First-principles data

Compound, Symmetry, Method, Result
HfZrO4, P-4m2, PBE+U, computed minimum direct band gap 4.337 eV
CuGaSeTe, "I4mm, tetragonal", rev-vdW-DF2, E_f -0.13 eV atom⁻¹